With PBE0-D3(BJ) on r2SCAN+rVV10 geometries, we obtain for the reaction La-O + NH3 → La-NH2 + H-O of one molecule with one La-O bond in La₂Si₂O₇ with an amorphous structure (attack on the La of an LaO7 unit at one 2.36 Å bond chosen for a low saddle point, leaving O shared by 3 La at 109° and 110° to that bond) (remark: the same calculation in r2SCAN+rVV10 missed its lab check on reaction energies; a learned potential made the glass; other bonds change too; the search is unsure in glasses with a metal; the attacked bond doesn't fully break) a reaction energy (from the free gas and the empty glass, negative if favourable) of -0.46 eV.

With DFT (PBEsol), we obtain for the band of the symmetric N-H stretch of weakly hydrogen-bonded NH2 bonded to Si (5 modes per cell) at the reacting site after the step N-H* + MoF6 → N-MoF5* + HF on β-Si3N4(0001) with 6.0 NH2 and 6.0 NH per nm² (1.5 nm² cell) (remark: other bonds also changed, which the equation doesn't show; the product may have lower forms) a mean length of the stretching bonds of 1.023 Å.

Calculations on an ordered monolayer of the phosphonic acid C11H25O4P (R-PO(OH)2 → RPO3H* + H*, R = 11-hydroxyundecyl, H* on a surface anion) on clean rutile TiO₂ (110) surface with BEEF-vdW on rev-vdW-DF2 geometries (remark: not checked against measurements; sensitive to the slab's thickness; a small difference, which magnifies errors; at one density or more, not every molecule is bonded to the surface; at one density or more, protons moved, so the layer isn't quite the equation's product) yield a reaction energy per added molecule (on going from 3.49 to 5.23 per nm², negative if favourable) of -1.3 eV.

With r2SCAN+rVV10, we obtain for a Mo atom (in Cl4Mo; bonded to 4 Cl, and to 2 Au of the surface) of the adsorbed product of the step MoCl5 → MoCl4* + Cl* on pristine gold (111) substrate (adsorption density 0.86 nm⁻²) (remark: the real surface's full reconstruction is left out; the product may have lower forms) a shortest bond length Mo-Cl of 2.25 Å, a longest bond length Mo-Cl of 2.43 Å, a shortest bond length Mo-Au (to the surface) of 2.64 Å, a longest bond length Mo-Au (to the surface) of 3.12 Å and a height above the adsorbate-free surface's top heavy atom of 2.5 Å.

With DFT (r2SCAN), we obtain for an O vacancy in amorphous In-Ga oxide (In:Ga = 1:5) (remark: a learned potential made the glass; not checked against measurements; the RPA puts such levels lower in energy) a standard deviation over sites of the transition level (+2/0, after any downhill hop at each charge) of 0.25 eV.

With LAK on r2SCAN geometries, we obtain for MgZnO₂(Pmc21):Cl_O 3.12%, 1.3×10²¹ cm⁻³ (ordered alloy, periodic array of neutral dopants, site beside 2 Mg and 2 Zn, at the undoped r2SCAN lattice, site symmetry m, no spin-orbit coupling) (remark: the same calculation in HSE06 missed its lab check; another form is close in energy, and other methods may prefer it) a Fermi level above the valence band edge of 3.984 eV, a rise of the absorption edge of 1.142 eV, an optical effective mass of the electrons of 0.511 m_e and a unscreened plasma energy of 1.89 eV.

With DFT (r2SCAN), we obtain for an additional germanium atom in the amorphous AlN matrix (net charge +4, mean of per-cell minimum-energy sites) (remark: this method missed its lab check; a learned potential made the glass) a distance from Ge to its nearest atom of 1.82 Å.

Calculations on perovskite CaTiO3 with 1 La for Ca and 1 Sc for Ti in 8 formula units (one quasi-random cell, stress-free, space group P1) with r2SCAN+rVV10 (remark: not checked against measurements) yield an effective coordination number of La of 8.2, a largest displacement of La from its ideal site of 0.17 Å, a mean bond length of Ti of 1.954 Å, a shortest bond of Ti of 1.879 Å, an effective coordination number of Ti of 5.9 and a largest displacement of Ti from its ideal site of 0.08 Å.

Calculations on the reactant complex of the gas-phase reaction Mo(cyclo[CH2CHCHCHCHCHCH])(CO)2 + Si(OH)(NH2)3 → MoH(cyclo[CH2CHCHCHCHCHCH])(OSi(NH2)3)(CO)2 (singlet; second reactant: a molecular model of a silanol on nitride; surface modeled: silicon nitride) with PBE0-D3(BJ)//ωB97X-D3(BJ) (remark: not checked against measurements) yield an enthalpy at 298 K relative to the separated reactants of -135.9 kJ/mol.

With PBEsol (partly with r2SCAN force constants) + T-matrix, we obtain for Cl(As) in zinc-blende GaAs in F4̄3m, #216 (charge state 0, optimized geometry with off-center Cl) (remark: not checked against measurements; rough, as an atom is too loosely held to be harmonic) a lowest resonant phonon-scattering frequency (sharp or broad, from the scattering phase shifts) of 1.1 THz.

With TASK on r2SCAN geometries, we obtain for In-site-doped InP (F-43m) with 3.1×10²⁰ Tl atoms per cm³ (1.56% of that sublattice) (neutral dopants in a periodic supercell, lattice constants fixed at the undoped r2SCAN+rVV10 values, without SOC) (remark: the same calculation in HSE06 missed its lab check) a calculated change in the band gap on doping (between the host-like band edges) of -0.058 eV.

Calculations on Zn(Si) in Si₂CN₄ in Aea2, #41 with DFT (r2SCAN) (remark: this charge state isn't settled) yield a distance from the Zn atom to its nearest neighbour, N (charge +2) of 1.83 Å, a displacement of the Zn atom from the lattice site (charge +2) of 1.52 Å, a distance from the Zn atom to its nearest neighbour, N (charge -4) of 1.94 Å and a displacement of the Zn atom from the lattice site (charge -4) of 0.17 Å.

With RPBE//rev-vdW-DF2, we obtain for the reaction Ir(hfac)(CO)2* → Ir(CF3C(O)CC(CF3)O)(CO)2* + H* on Ir(211) precovered with 2.2 Si per nm² (1.82 nm² cell, hfac: hexafluoroacetylacetonate) (remark: it binds differently on the clean surface) an energy of the transition state less that on the clean surface, both relative to the gas of 0.19 eV.

With r2SCAN ΔSCF on r2SCAN+rVV10 geometries, we obtain for an O atom (in C6H15O3Si; bonded to C and Si; one of 2 alike) of reacted Si(OEt)4 (split into C6H15O3Si (on Hf and O) and C2H5O (on Hf)) on surface-fluorinated monoclinic HfO₂(001) bearing 7.6 bridging fluorine atoms per square nanometer (adsorption density 0.95 nm⁻²) (remark: not checked against measurements; one of several forms of this termination; the surface is metastable, as it has a lower form; other products may be lower) a core-level O 1s binding-energy shift (relative to O bonded to C and Si in gaseous Si(OEt)4) of 0.38 eV, an initial-state part of the O 1s shift (relative to O bonded to C and Si in gaseous Si(OEt)4) of 1.32 eV and a final-state (screening) part of the O 1s shift (relative to O bonded to C and Si in gaseous Si(OEt)4) of -0.94 eV.

With PBEsol ΔSCF on r2SCAN+rVV10 geometries, we obtain for a C atom (bonded to O and Co, and to Rh of the surface; one of 3 alike) of intact adsorbed Co(CO)3(NO) on pristine rhodium (111) substrate (adsorption density 1.01 nm⁻²) (remark: its lab check passed, but had no case like this; at best metastable, as a reacted form is lower) a core-level C 1s binding energy (from the Fermi level, calibrated to one measured line) of 285.88 eV.

With HSE06 on r2SCAN+rVV10 geometries, we obtain for GaN, layered hexagonal, buckling suppressed by constraint, In dopant on 16.7% of cation sites (Ga₄₀In₈N₄₈ SQS supercell, one configuration, coherent with wurtzite (0001) at 0% biaxial strain) (remark: not checked against measurements) a highest filled level relative to the wurtzite film's (aligned at the anions) of 0.00 eV and a lowest empty level relative to the wurtzite film's (aligned at the anions) of 0.18 eV.

Calculations on Pt(Al) in 2H-AlN (total magnetic moment 2 μB for q = -1 and 1 μB for q = -2) with hybrid DFT (HSE06) (remark: such energies were too low in their lab check) yield a vertical emission energy if radiative (electron capture at charge -1) of 1.25 eV, a vertical photoionization energy (electron release from charge -2) of 2.85 eV, a vertical emission energy if radiative (hole capture at charge -2) of 2.75 eV and a vertical photoionization energy (hole release from charge -1) of 4.35 eV.

Calculations on an O atom (bonded to 2 Ga and 1 Zn; 3.75 Å from the defect) at an O vacancy holding one H (charge -1; as H on metal; the missing O was bonded to 3 Ga; nearest metals Ga at 1.8 Å, Ga at 1.8 Å, Ga at 2.5 Å, Ga at 3.4 Å and Ga at 3.7 Å) in amorphous Ga-Zn-O with Ga:Zn = 5:1 with HSE06 on r2SCAN geometries (remark: such values missed their lab check; a learned potential made the glass; metals trap two of the electrons) yield a quadrupole coupling C_Q of ¹⁷O of 4.81 MHz.

Calculations on gaseous ReCl2 (name: rhenium dichloride) with binary-encounter-Bethe (BEB) theory on G0W0 levels//ωB97X-D3(BJ) (remark: not checked against measurements) yield a total electron-impact ionization cross section at 10 eV of 0.0677 Å², a total electron-impact ionization cross section at 12 eV of 0.450 Å², a total electron-impact ionization cross section at 15 eV of 2.51 Å², a total electron-impact ionization cross section at 20 eV of 5.77 Å², a total electron-impact ionization cross section at 30 eV of 9.69 Å² and a total electron-impact ionization cross section at 50 eV of 12.4 Å².

With HISS, we obtain for Mg on Si's site next to interstitial C in 4H-SiC in P63mc (on the quasi-cubic site of Si, net spin 0 μB at charge +2 and 1 μB at charge +1, in a metastable form at charge +1) (remark: the same atoms are lower as another defect; such values missed their lab check) a relaxation energy (charge +2, from the geometry of charge +1) of 0.68 eV, a Huang Rhys factor (charge +2, from the geometry of charge +1) of 14, an effective phonon energy (charge +2, along the +2/+1 configuration coordinate) of 44 meV, a relaxation energy (charge +1, from the geometry of charge +2) of 0.64 eV, a Huang Rhys factor (charge +1, from the geometry of charge +2) of 13 and an effective phonon energy (charge +1, along the +2/+1 configuration coordinate) of 47 meV.

Calculations on O_i near the interface between amorphous Al₂O₃ and β-Ga₂O₃(2̄01) (interface 1, depth 3.1 Å into a-Al₂O₃, CN(Al) = 2 and CN(O) = 1 for charge +2, CN(Al) = 3 for charge -2) with DFT (r2SCAN) (remark: one site in one model; shallow levels aren't counted; its depth differs with its charge) yield a stable charge with the Fermi level at the VBM of β-Ga2O3 of 2 e and a stable charge with the Fermi level at the CBM of β-Ga2O3 of -2 e.

Calculations on CH3C(CH2)CH3 adsorbed on Al-terminated θ-CuAl2(001) precovered with 2.7 (Cp) per nm² (1.83 nm² of surface per periodic cell) with rev-vdW-DF2 yield a longest C-C bond length within the adsorbate of 1.50 Å.

With DFT (r2SCAN), we obtain for the Sc(Ti)-Sc(Ti) associate in tetragonal TiSrO₃ (q = 0) a Bader charge of O (one atom 0.5 Å from the defect's centre) of -1.40 e, a Bader charge of O (one atom 2.6 Å from the defect's centre) of -1.33 e, a Bader charge of O (one atom 2.7 Å from the defect's centre) of -1.32 e, a Bader charge of O (mean over 2 atoms 2.8 Å from the defect's centre) of -1.33 e, a Bader charge of Sr (one atom 2.8 Å from the defect's centre) of 1.61 e and a Bader charge of O (mean over 2 atoms 2.9 Å from the defect's centre) of -1.33 e.

With LAK on r2SCAN geometries, we obtain for a Ga atom (bonded to 4 O; 3.36 Å from the defect) at an O vacancy (charge +2; the missing O was bonded to 3 Ga; nearest metals Ga at 1.7 Å, Ga at 2.3 Å, Ga at 2.3 Å, Ga at 3.4 Å and Ga at 3.6 Å) in amorphous In-Ga-Zn oxide (In:Ga:Zn = 1:4:1) (remark: such values missed their lab check; a learned potential made the glass) a quadrupole coupling C_Q of ⁷¹Ga of -13.8 MHz.